GaAlInSc2N5 (Cm, monoclinic)
functional: r2SCAN+D3(BJ)
remark: doubtful: it includes the strain energy of another functional's geometry
E_mix (ref. Sc2InAl2N5 and Sc2InGa2N5, both Cm): -1.671 meV atom⁻¹